hybrid DFT (HSE06) gives the point defect Pt(Pd) (next to 2 Cr, 8 Pd and 2 Zn) in orthorhombic CrPd6Zn intermetallic (space group Pmmm) (site fraction 1/24) a mean density of states in a window of roughly ±0.4 eV centred on EF of 0.541 states/eV per atom, a spin polarization around the Fermi energy of -27.61 %, a cell spin magnetic moment of 3.357 μB and a largest local magnetic moment (spin contribution) of 3.659 μB.

DFT (PBEsol) gives Ge substituting for C (next to 6 V) in NbVC (space group P3m1) (1 in 12) a mean density of states in a window of roughly ±0.4 eV centred on EF of 0.680 states/eV per atom.

r2SCAN+D3(BJ) gives the point defect Sb(Sn) (site 2 of 4) in trigonal S3 Se7 Sn4 V1 (space group P3m1) (site fraction 1/12) a mean density of states in a window of roughly ±0.4 eV centred on EF of 0.263 states/eV per atom, a spin polarization around the Fermi energy of 55.29 % and a largest local magnetic moment (spin contribution) of 1.760 μB.

r2SCAN+D3(BJ)-ATM predicts that the point defect Sb(S) (site 1 of 7) in triclinic ordered MoVS3.5Se0.5 (space group P1) (site fraction 1/14) has a mean density of states in a window of roughly ±0.4 eV centred on EF of 0.508 states/eV per atom.

hybrid DFT (HSE06) predicts that the point defect Zn(Au) (next to 8 Au and 4 Nb) in tetragonal NbAu3 intermetallic (space group P4/mmm) (site fraction 1/24) has a mean density of states in a window of roughly ±0.4 eV centred on EF of 0.451 states/eV per atom.

hybrid DFT (HSE06) gives monoclinic Ca2 N1 P3 Sn1 Zr1 (space group Pm) a mean density of states in a window of roughly ±0.4 eV centred on EF of 0.064 states/eV per atom.

HISS gives monoclinic Ti2V13W12 intermetallic (space group Cm) (far configuration) a mean density of states in a window of roughly ±0.4 eV centred on EF of 0.834 states/eV per atom.

DFT-LDA predicts that monoclinic Ti5MnIr6 intermetallic (space group P2/m) (remark: not the ground state) has a mean density of states in a window of roughly ±0.4 eV centred on EF of 0.823 states/eV per atom, a spin polarization around the Fermi energy of -11.63 % and a largest local magnetic moment (spin contribution) of 3.219 μB.

DFT (r2SCAN) gives the neutral point defect Rh(Y) in tetragonal YSc2Rh3 intermetallic (space group P4/mmm) (24 atoms per supercell) a mean density of states in a window of roughly ±0.4 eV centred on EF of 0.538 states/eV per atom.

DFT (r2SCAN) gives TaNb6Co6 (space group R-3m) a mean density of states in a window of roughly ±0.4 eV centred on EF of 0.998 states/eV per atom, a modulus of rigidity (Hill average) of 108.7 GPa, a Young's modulus (Voigt–Reuss–Hill average) of 281.3 GPa, a c11 of 394.9 GPa, a c12 of 126.6 GPa and a c13 of 155.0 GPa.

hybrid DFT (HSE06) predicts that the point defect Cu(Ni) in hexagonal Ni3C (nickel carbide) (space group P6322) (site fraction 1/18) has a mean density of states in a window of roughly ±0.4 eV centred on EF of 0.375 states/eV per atom.

HSE06+D3(BJ) predicts that the neutral point defect V(W) (next to 2 S and 4 Se) in monoclinic S5 Se3 Ta1 W3 (space group Pm) (24 atoms per supercell) (remark: doubtful: the average over energy may be far from the value at the Fermi level itself, and can even change the other way) has a mean density of states in a window of roughly ±0.4 eV centred on EF of 0.036 states/eV per atom.

DFT (PBEsol) gives a neutral Y vacancy (next to 3 S and 3 Se) in Y3SeS2 (space group P-3m1) (24-atom cell) a mean density of states in a window of roughly ±0.4 eV centred on EF of 0.379 states/eV per atom.

r2SCAN+rVV10 gives the neutral point defect Ba(i) in tetragonal Ba3 Fe2 O5 Te1 (space group P4/mmm) (33 atoms per supercell) (remark: not the ground state) a mean density of states in a window of roughly ±0.4 eV centred on EF of 0.178 states/eV per atom, a spin polarization around the Fermi energy of -42.23 %, a cell spin magnetic moment of 27.75 μB and a largest local magnetic moment (spin contribution) of 3.850 μB.

r2SCAN+D3(BJ)-ATM gives tetragonal MgPd4In3 intermetallic (space group I4/mmm) a mean density of states in a window of roughly ±0.4 eV centred on EF of 0.324 states/eV per atom.

DFT (r2SCAN) predicts that the neutral point defect V(Sn) in hexagonal UPdSn intermetallic (space group P63/mmc) (36 atoms per supercell) has a mean density of states in a window of roughly ±0.4 eV centred on EF of 0.840 states/eV per atom, a spin polarization around the Fermi energy of 51.20 %, a cell spin magnetic moment of 35.52 μB and a largest local magnetic moment (spin contribution) of 2.524 μB.

DFT (r2SCAN) gives the neutral point defect Rh(Ge) (site 4 of 4) in monoclinic Rh3IrGe4 (rhodium iridium germanide) (space group Pm) (32 atoms per supercell) a mean density of states in a window of roughly ±0.4 eV centred on EF of 0.473 states/eV per atom.

MS-B86bl gives the neutral point defect Al(Cu) (next to 2 Al and 10 Cu) in cubic Cu7Al intermetallic (space group Fm-3m) (32 atoms per supercell) a mean density of states in a window of roughly ±0.4 eV centred on EF of 0.296 states/eV per atom.

r2SCAN+rVV10 predicts that the point defect C(N) in hexagonal Ca3N (calcium nitride) (space group P63/mcm) (site fraction 1/6) has a mean density of states in a window of roughly ±0.4 eV centred on EF of 0.504 states/eV per atom.

r2SCAN+D3(BJ) gives a neutral Zr interstitial in Pt3ZrTeSe7 (space group P3m1) (36-atom cell) a mean density of states in a window of roughly ±0.4 eV centred on EF of 0.364 states/eV per atom.

hybrid DFT (HSE06) predicts that the neutral point defect V(Pd) (site 2 of 3) in tetragonal Ba2ScPd4Sb3 (barium scandium palladium antimonide) (space group P-4m2) (30 atoms per supercell) has a mean density of states in a window of roughly ±0.4 eV centred on EF of 0.429 states/eV per atom.

r2SCAN-L gives Pd substituting for Si in A15 Mo3Si (space group Pm-3n) (25% Pd) a mean density of states in a window of roughly ±0.4 eV centred on EF of 0.552 states/eV per atom.

hybrid DFT (HSE06) gives the point defect Si(Ga) in rhombohedral Ni3Zn3Ga intermetallic (space group R-3m) (site fraction 1/4) a mean density of states in a window of roughly ±0.4 eV centred on EF of 0.319 states/eV per atom.

DFT (r2SCAN) gives a neutral W vacancy (site 1 of 3) in TaW5Mo2 (space group Pbam) (32-atom cell) a mean density of states in a window of roughly ±0.4 eV centred on EF of 0.521 states/eV per atom.